Calculations on CH₃CH₂OH(ads) → CH₂CH₂OH(ads) + H(ads) on acetylacetonate-covered Mo(110) (2.3 ligands/nm²) (1.75 nm² cell, acac: acetylacetonate) with rev-vdW-DF2 (remark: not checked against measurements; the layer has a lower arrangement that the search missed) yield a ΔrE for separately adsorbed species of -0.13 eV. Calculations on the reaction CO* → C* + O* on Al-terminated D023-ZrAl3(110) with rev-vdW-DF2 (remark: not checked against measurements) yield a ΔrE for separately adsorbed species of -1.55 eV. With RPBE//rev-vdW-DF2, we obtain for the reaction CO* → C* + O* on Si-terminated TaSi2(10-12) precovered with 5.9 O per nm² (cell cross-section 1.53 nm^2) (remark: not checked against measurements; the surface itself rearranges) a ΔrE for separately adsorbed species of -1.03 eV. Calculations on the etch step (*O)(*Si)(*SiCl)SiCl + Cl(g) → Si-Cl-Si, with the radical bridging the two atoms whose bond has parted (Cl• breaking the Si-Si dimer bond; O inserted in one of its back bonds) on Si(100)-(2×1), with one Cl on each dimer atom (1.18 nm² cell) with r2SCAN+rVV10 (remark: not checked against measurements; its electronic state is in doubt; without the halogen atom's spin-orbit coupling) yield a reaction energy ΔEr from the isolated reactants to the product of -1.58 eV. Calculations on the reaction Hf-O + HCl → Hf-Cl + H-O of one molecule with one Hf-O bond in Hf₂Si₂O₅N₂ glass (one typical bond, r = 1.97 Å, θ(Hf–O–Hf) = 132°, nearest neighbors of attacked Hf: 4 O and 2 N, of leaving O: 2 Hf) with r2SCAN+rVV10 (remark: this method missed its lab check on reaction energies; a learned potential made the glass; other bonds change too; the search is unsure in glasses with a metal; the molecule falls apart with no barrier; the attacked bond doesn't fully break) yield an energy change on reaction, starting from the free gas and the gas-free glass (negative when favoured) of 0.33 eV. With HSE06-D3(BJ)//r2SCAN+rVV10, we obtain for the reaction AlMe3 → AlMe2* + Me* (dissociative adsorption) on clean monoclinic WO₃(001) (periodic surface cell, 1.08 nm²) (remark: not checked against measurements; charge probably enters the slab's conduction band, so it's sensitive to the k-mesh and method; its electronic state is in doubt) a reaction energy ΔE, separated reactants → product, at the most favorable site found of -1.90 eV. Calculations on the reaction SiH3CH3* → SiH2CH3* + H* on Si-terminated tetragonal MoSi2(112) precovered with 1.8 C6H6 per nm² (1.65 nm² cell) with optB88-vdW//rev-vdW-DF2 (remark: not checked against measurements; an adsorbed state may be short-lived) yield a ΔrE for separately adsorbed species of -0.63 eV. With HSE06-D3(BJ)//r2SCAN+rVV10, we obtain for the etch step (*O)2SiF2 + Cl2(g) → (*O)SiClF2 + *OCl (Cl2 breaking the Si-O back bond; once the site has reacted with 1 HF) on non-crystalline SiO₂ with free OH at an areal density of 1.4 nm⁻² (site: Si, initial bonds: F 1.58 Å, F 1.58 Å, O 1.59 Å, O 1.61 Å, bond broken: 1.61 Å, cell area: 1.45 nm²) (remark: not checked against measurements; one patch of a glass that a learned potential made; one site of one small amorphous model; other bonds change too; the surface is metastable, as it has a lower form) an energy of the product state with respect to the non-interacting reactants of 0.51 eV. Calculations on the reaction Ni(CH2CHCH2)* → Ni(CH2CHCH)* + H* on Al/Ni-terminated NiAl(110) precovered with 6.4 Al(CH3) per nm² (0.94 nm² cell) with rev-vdW-DF2 (remark: this method puts whole depositions too far uphill; the layer rearranges into a higher form than its reference, and a lower one may exist; an adsorbed state may be short-lived) yield a ΔrE for separately adsorbed species of 0.82 eV. With rev-vdW-DF2, we obtain for the step Al(C₂H₅)₃Cl* → Al(C₂H₅)₂Cl* + C₂H₅* on the θ phase of CuAl₂, (101) facet, Al/Cu-terminated (remark: this method puts whole depositions too far uphill) a ΔrE for separately adsorbed species of -0.80 eV. With optB88-vdW//rev-vdW-DF2, we obtain for the reaction TiCpCl* → Ti(Cp)* + Cl* on Si/Ti-terminated Ti5Si3(0001) (remark: this method puts whole depositions too far uphill; the program warned about an electronic state) a ΔrE for separately adsorbed species of -0.65 eV. Calculations on the reaction SiH2Cl2* → SiHCl2* + H* on Co/Si-terminated CoSi(100) precovered with 2.6 acac per nm² (1.56 nm² cell, acac: acetylacetonate) with optB88-vdW//rev-vdW-DF2 (remark: not checked against measurements; it may split as it lands) yield a ΔrE for separately adsorbed species of -0.70 eV.